Computed values

HSE06 run on Y2Cu4AlGe3 in P-4m2, In substituting for Al, 1 in 4 finished: electronic density of states near the Fermi level (within about 0.4 eV) = 0.265 states/eV per atom
optB86b-vdW run on trigonal Sc2C in P-3m1, trigonal, Fe dopant on a Sc site, 1/18 substitution finished: electronic density of states near the Fermi level (within about 0.4 eV) = 0.854 states/eV per atom, degree of spin polarisation around EF = -12.68 %, total magnetic moment per cell = 1.884 Bohr magnetons, highest spin moment of any atom = 2.225 Bohr magnetons
LDA run on orthorhombic MnZrP in Pnma, orthorhombic, Hf dopant on a Zr site, 25% Hf-doped finished: electronic density of states near the Fermi level (within about 0.4 eV) = 0.680 states/eV per atom, degree of spin polarisation around EF = -20.36 %, total magnetic moment per cell = 6.884 Bohr magnetons, highest spin moment of any atom = 1.687 Bohr magnetons
HSE06 run on Pt4SSe4Te3 in Pm, neutral Pt vacancy (site 3 of 4), 24-atom cell finished: electronic density of states near the Fermi level (within about 0.4 eV) = 0.192 states/eV per atom